crystal, symmetry, system, method, "cost of the cheapest exchange of two atoms by a learned potential, in cells that it relaxed and DFT didn't [eV]", "height of the lowest other order in the smallest cells, or in any if it lies clearly below the crystal, by a learned potential, in cells that it relaxed and DFT didn't [meV per atom]"
FeCo4Ni7, "P-1, No. 2", pair: Co Ni, a learned potential, -0.03, -1
indium gallium zinc oxide, "R3m, No. 160", pair: Ga Zn, a learned potential, -0.20, -17